Formula & Case & Functional & Remark & Energy relative to the polar phase [meV per 5-atom cell] \\
\hline
an α-In2Se3-type monolayer of In2S3 & in a form with sixfold metals and the middle anion moved along a lattice vector, on its own relaxed lattice & r2SCAN+rVV10 & not checked against measurements & -51.93 \\